First-principles data

GGA-PBEsol predicts that the band of the C-H stretch of CH2 bonded to two Mo and O (the lower in wavenumber of 2 such; one mode per cell) at the reacting site after the step OMe* → H2C=O* + H* (earlier: OMe is adsorbed alone) on clean Mo(110) surface (cell area 1.1 nm²) (remark: not checked against measurements; the product may have lower forms) has an infrared intensity per cell for polarization perpendicular to the surface of 0.2 km/mol.
GGA-PBEsol gives the band of the antisymmetric C-H stretch of CH3 bonded to C (4 modes per cell) at the reacting site after the step Ru(dmbd)(CO)3 → Ru(dmbd)(CO)2* + CO (dmbd = 2,3-dimethylbutadiene) on β-Si₃N₄(0001) with 6.0 NH₂/nm² and 6.0 NH/nm² (cell area 1.5 nm²) (remark: not checked against measurements; the product may have lower forms) an infrared intensity per cell for polarization perpendicular to the surface of 7.6 km/mol.
GGA-PBEsol predicts that the band of the O-H stretch of hydrogen-bonded OH bonded to Ga and In (one mode per cell) at the reacting site after the step O-H* + AlMe3 → O-AlMe2* + CH4 on amorphous InGaZnO4 with 6.9 OH per nm² (1.2 nm² cell) (remark: not checked against measurements; one small patch, and a learned potential made the glass; the product may have lower forms) has an infrared intensity per cell for polarization perpendicular to the surface of 20 km/mol.
GGA-PBEsol gives the band of the antisymmetric Hf-O stretch of O bonded to two Al and Hf (mixed with the skeletal bend at Al bonded to six O; the higher in wavenumber of 2 such; one mode per cell) at the reacting site after the step O-H* + (O)2HfCl2* → (O)3HfCl* + HCl (earlier: HfCl4 binds at O-H and loses Cl as HCl, then the grafted group loses Cl as HCl to another O-H) on hydroxylated α-Al₂O₃(0001) slab bearing 15.3 bridging OH per square nanometer of surface (cell area 1.4 nm²) (remark: not checked against measurements; the product may have lower forms; less sure, as it couples to atoms that were held; rough, from few k-points) an infrared intensity per cell, sum of the two in-plane polarizations of 970 km/mol.
GGA-PBEsol gives the band of the bend of OH bonded to Si (mixed with the motion of the slab's own bonds; Si-O stretch of OH bonded to Si; the lower in wavenumber of 2 such; 2 modes per cell) at the reacting site before the step O-HfCl3* + MeNH2 → O-HfCl2(NHMe)* + HCl (earlier: HfCl4 binds at O-H and loses Cl as HCl) on hydroxylated α-cristobalite SiO₂(101) (single silanols, 4.9 OH/nm²) (cell area 1.6 nm²) (remark: not checked against measurements; less sure, as it couples to atoms that were held) an infrared intensity per cell for polarization perpendicular to the surface of 110 km/mol.
GGA-PBEsol predicts that the band of the antisymmetric Ru-O stretch of O bonded to three Ru (3 modes per cell) at the reacting site after the step RuO4 → RuO3* + O* on clean Ru(0001) surface (cell area 1.0 nm²) (remark: not checked against measurements; the product may have lower forms) has an infrared intensity per cell for polarization perpendicular to the surface of 0.4 km/mol.
rev-vdW-DF2 predicts that the band of the bend of OH bonded to two Hf (mixed with the bend of OH bonded to Hf and Mo; the 3rd highest in wavenumber of 4 such; one mode per cell) at the reacting site after the step O-H* + MoO2Cl2 → O-MoO2Cl* + HCl on a-HfO₂ surface at a coverage of 6.7 OH/nm² (cell area 1.2 nm²) (remark: not checked against measurements; one small patch, and a learned potential made the glass; the product may have lower forms) has an infrared intensity per cell for polarization perpendicular to the surface of 1.9 km/mol.
rev-vdW-DF2 gives the band of the Mo-Cl stretch of Cl bonded to two Co and Mo (one mode per cell) at the reacting site after the step MoCl5 → MoCl4* + Cl* on clean Co(0001) surface (cell area 0.8 nm²) (remark: not checked against measurements; the product may have lower forms) an infrared intensity per cell for polarization perpendicular to the surface of 0.0 km/mol.